First-principles data

[PBE0@PBE] Al2NP in P-4m2, No. 115: theoretical smallest direct gap = 3.233 eV
[HSE06@PBE] Sb2S3 in Pnma, No. 62, sheet, N = 3 layers: theoretical smallest direct gap = 1.916 eV; vs experiment: bulk Sb2S3 (Pnma): smallest direct gap 1.72 eV (single crystal, direct, optical absorption)